According to r2SCAN, the (100) surface of La2Cu7Al3 (space group P2/m) has an E<sub>surf</sub> of 1.44 J m-2.
According to r2SCAN, the (211) face of A15 AuZr<sub>3</sub> has a work function Φ of 3.62 eV.